Crystal; System; Method; Remark; Result
amorphous HfO2 with 6.7 OH per nm²; "tetrakis(dimethylamido)hafnium adsorbed on a full inhibitor layer of imidazole (bound by imidazole + OH* → C3H3N2* + H2O; 3.3 per nm²), 1.19 nm² cell"; transition-state theory on ωB97M-V//r2SCAN+rVV10; "not checked against measurements; one patch of a glass that a learned potential made; with estimated vibrations"; "molecular desorption activation energy from the local Arrhenius slope at 250 °C 1.54 eV; log10 of the rate constant for non-dissociative desorption in s⁻¹ at 150 °C 3.3; log10 of the rate constant for non-dissociative desorption in s⁻¹ at 250 °C 6.8; log10 of the rate constant for non-dissociative desorption in s⁻¹ at 350 °C 9.2"
F/TiN(111) (1 ML, adsorbed at the next-layer N sites); MoCl5 adsorbed, 0.93 nm² cell; rev-vdW-DF2//r2SCAN+rVV10; not checked against measurements; energy of molecular adsorption, with negative values meaning bound -0.56 eV
amorphous SiO2 surface with an OH density of 4.1 nm⁻²; "reaction Ru(tmm)(CO)3 → Ru(tmm)(CO)2* + CO (Ru(tmm)(CO)3 = tricarbonyl(trimethylenemethane)ruthenium) at a full inhibitor layer of (dimethylamino)dimethyl(octyl)silane (bound by SiMe2(nOct)(NMe2) + H* → SiC10H23* + C2H7N; 2.8 per nm²), less one molecule per cell,, 1.45 nm² cell, gas at 10 Pa"; transition-state theory on optB88-vdW//r2SCAN+rVV10; "not checked against measurements; an unconfirmed saddle; one patch of a glass that a learned potential made; the reference layer relaxed to a lower form; the slab has a lower form; with estimated vibrations"; "Arrhenius activation energy at 250 °C, relative to the adsorbed state 1.78 eV; log10 of the first-order rate constant for reaction of the adsorbed species, in s⁻¹, at 250 °C -5.2; log10 of the reverse rate constant in s⁻¹ at 250 °C 9.8; log10 of the probability of reaction per gas-surface collision at 250 °C -14.7"